formula; symmetry; functional; remark; density [g/cm³]; expt.
MoO3 (molybdic anhydride); Pc, monoclinic; r2SCAN+rVV10; elastically unstable; 4.72; MoO3 (molybdite, Pnma): density 4.72 g/cm³